HSE06 with spin-orbit coupling where it matters, over all directions gives In6MoO12 (R-3) an effective mass of electrons of 4.26 m₀.
HSE06 with spin-orbit coupling where it matters, over all directions predicts that Mg2Ge3O8 (P6_3mc) has an effective mass of electrons of 0.34 m₀.
HSE06 with spin-orbit coupling where it matters, over all directions predicts that PrTi6As7O24 (P1) (remark: without spin-orbit coupling) has an effective mass of electrons of 3.40 m₀.
r2SCAN+rVV10, without spin-orbit coupling, over all directions predicts that Cs2Zn3SnP4 (Cm) has an effective mass of electrons of 0.18 m₀.
HSE06 with spin-orbit coupling where it matters, over all directions gives BaPr2PdO5 (P4/mbm) (remark: without spin-orbit coupling) an effective mass of electrons of 2.47 m₀.
HSE06 with spin-orbit coupling where it matters, over all directions predicts that CuGe12Si16P3 (P1) (carriers: electrons) has an effective mass of electrons of 0.34 m₀.
r2SCAN, without spin-orbit coupling, over all directions gives NaNbO2 (P63/mmc) an effective mass of electrons of 1.56 m₀.
r2SCAN+rVV10 gives CdSe (P6_3mc) an effective mass of electrons of 0.10 m₀. Experimentally, CdSe (wurtzite, P63mc) has an electron mass of 0.13 m_e (300 K).